First-principles data

Ru₄Co₃ (I4/mmm) by PET-OMat-S (machine-learned potential) → atomic volume 13 Å3/atom
C₄H₂₄Cl₂N₈NiO₈Se₄ (P1̄), using the C₄H₂₄Cl₂N₈NiO₈S₄ cell parameters by MGGAC → largest single-site spin moment (m_max) 1.649 Bohr magnetons
Ca₂ZrSnO₆ (Pmm2), using the Pb₂ZrSnO₆ cell parameters by HSE06 (remark: doubtful) → hole effective mass (harmonic mean over directions) 1.544 m₀
Zr₅CrN₆ (C2/m), using the Ti₅CrN₆ cell parameters by HSEsol → calculated bandgap energy 0.0 eV
FeSn2 (Fddd), no spin by HSE06 → calculated bandgap energy 0.0 eV
Ga₃Al₃N₅As (Pmm2) by MGGAC → density of states within about 0.4 eV of the Fermi energy 0.066 states/eV per atom
Pt3Ni5 (I-4m2) by PET-OMat-S (machine-learned potential) (remark: without LO-TO splitting) → highest-frequency Γ mode without LO–TO splitting 246 cm^-1
PtAg₃ (P6₃/mmc), initial space group Cmcm by SOGGA → bulk modulus B 136 GPa
Al₅N₃PAs (R3m) by PBEsol → atomic volume 14 Å3/atom
NbMoIr₆ (P6̄m2), +2.4% [11̄00] uniaxial strain, lateral dimensions fixed by revTPSS (remark: doubtful: the average over energy may be far from the value at the Fermi level itself, and can even change the other way) → density of states within about 0.2 eV of the Fermi energy 0.501 states/eV per atom
ZrVSi₂O₇ (C2), ferromagnetic order by r2SCAN → E_form -3.1 eV per atom
HfNb₂N (P4/nmm) by HSE06 (remark: doubtful: the average over energy may be far from the value at the Fermi level itself, and can even change the other way) → density of states within about 0.2 eV of the Fermi energy 0.586 states/eV per atom